First-principles data

A two-dimensional crystal of CdCl4Zn (space group C2/m, no. 12) (number of layers: 2) was studied in PBE+D3(BJ), where its ionization potential equals 7.80 eV.

The (110) surface plane of antifluorite dipotassium monoxide (film 11.2 angstroms in thickness) was studied in r2SCAN, where its ionization potential equals 2.52 eV.

Within PBE, a sheet of Bi3SbSe6 (remark: doubtful) is found to have an ionization potential of 5.72 eV.

The (11-20) surface plane of GaN2Sc (space group P3m1, no. 156) (film 5.1 angstroms in thickness) was studied in PBE, where its ionization potential equals 4.40 eV.